Calculated properties

Mg₂CdZnS₄ (I4̄2m)
functional: r2SCAN
magnetic moment per atom: 0.00 μB/atom

W₄₂Tc₆Si₁₁ (Pm)
functional: r2SCAN
V/N: 15.2 Å³/atom

Li₂Mg₂Si₃Te₃Se₆ (P1)
functional: r2SCAN
magnetic moment per atom: 0.00 μB/atom

YRh₂As (Pnma)
functional: r2SCAN+rVV10
formation energy: -0.97 eV/atom

Y₂CoOs₃Si₄ (P4̄m2)
functional: a learned potential
ΔE from this crystal to the lowest-energy alternative found by structure search (both optimized with a machine-learned interatomic potential): -5 meV atom⁻¹

double perovskite Ba₂ScNbO₆, ion: H, by: interstitial, directions: 3
functional: HSE06 (on a learned potential's structures, which DFT didn't relax again where its forces were small, with any size correction from that potential's own relaxations, and in HSE06's lattice)
energy barrier for interstitial hydrogen migration in three dimensions with the HSE06 hybrid functional: 0.46 eV

HgScAlSiO₆(110) (C2)
functional: r2SCAN
specific surface energy: 1.00 J m⁻²

Ba₃Ge₂Si₂Te (Cm)
functional: DD-r2SCANH with spin-orbit coupling
excess of the smallest direct bandgap over the fundamental bandgap at the DD-r2SCANH level: 0.00 eV

YThO₃I (P4/nmm)
functional: r2SCAN
mass density: 6.98 g cm⁻³
signed distance to the hull of all other phases (positive above): 9 meV atom⁻¹
energy of cohesion: 6.90 eV/atom

CsSiF₅ (C2)
functional: r2SCAN+rVV10
V/N: 18.6 Å³/atom

K₃IrO₅ (Immm)
functional: r2SCAN
remark: the magnetic order is undecided
magnetic moment per atom: 0.22 μB/atom

Pt₃CuAg₅(130) (Cmcm)
functional: r2SCAN+rVV10
E_vac − E_F: 4.92 eV

NaPb₂BiS₄ (P2/m)
functional: r2SCAN+rVV10
V/N: 24.6 Å³/atom

TaO(PO₄) (P2₁2₁2₁)
functional: r2SCAN
magnetic moment per atom: 0.00 μB/atom

Tl₄SrTe₃ (I4/mcm)
functional: HSE06
computed smallest valence-to-conduction band separation at the same k-point: 1.03 eV
computed fundamental gap including spin–orbit effects: 0.35 eV

Ba₅Sc₂Nb₁₄O₂₃F₂ (I4/mmm)
functional: r2SCAN
formation energy: -2.81 eV/atom

BaLaAu₃Zn (P2₁/m)
functional: r2SCAN
modulus of elasticity in shear: 18 GPa
modulus of elasticity: 48 GPa

Nb₃B₂ (P4/mbm)
functional: MS2
magnetic moment per atom: 0.00 μB/atom

Cu11Sb3 (Amm2)
functional: r2SCAN
mass density: 9.03 g cm⁻³
signed distance to the hull of all other phases (positive above): 86 meV atom⁻¹
energy of cohesion: 3.52 eV/atom
DOS(E_F): 0.21 per eV per atom

Cd₂Zn₂TeSe₃ (C2)
functional: HSE06 with spin-orbit coupling where it matters, averaged at 300 K, over all directions
direction-averaged hole mass from HSE06: 0.59 m_e

Ta16Ni3Si4 (P422)
functional: r2SCAN
magnetic moment per atom: 0.00 μB/atom

V2SiO4 (Imma)
functional: HSE06
computed E_gap: 2.89 eV

LiTi2Ir (P4/nmm)
functional: PBEsol
computed E_gap: 0.00 eV

Li₆BaCa₃P₂N₈ (P3̄m1)
functional: DD-RSH-CAM with spin-orbit coupling
computed DD-RSH-CAM direct–fundamental gap difference E_g,dir − E_g: 0.59 eV

FeCo₃Pt₂ (Cmmm)
functional: r2SCAN
magnetic moment per atom: 1.62 μB/atom

Cs₂Ga₂O(BO₃)₂ (P2₁/c)
functional: r2SCAN
modulus of elasticity in shear: 17 GPa
modulus of elasticity: 44 GPa

Pt₂Si₃ (Pnma)
functional: r2SCAN
formation energy: -0.54 eV/atom

Al₈O₇Cl₈ (Cmm2)
functional: r2SCAN+rVV10
formation energy: -2.49 eV/atom

MgIrAl2 (Fm-3m)
functional: r2SCAN+rVV10
modulus of elasticity in shear: 47 GPa
modulus of elasticity: 127 GPa

Fe11Cr(CO3)12 (P-1)
functional: r2SCAN+U
modulus of elasticity in shear: 36 GPa
modulus of elasticity: 98 GPa

pyrite-type ZnS₂
functional: r2SCAN
modulus of elasticity in shear: 41 GPa
modulus of elasticity: 105 GPa

Li₂ZnMo₂O₈ (P1)
functional: r2SCAN+U
magnetic moment per atom: 0.00 μB/atom